- tin aluminum tantalum oxide Sn<sub>2</sub>AlTaO<sub>6</sub> (P4/mmm): GGA-PBE lowest zone-center optical phonon frequency (negative if imaginary) -144.9 cm⁻¹
- wurtzite SiGe (P6<sub>3</sub>mc), biaxial ε<sub>∥</sub> = +3.6%, (0001) plane: LDA lowest zone-center optical phonon frequency (negative if imaginary) 71.68 cm⁻¹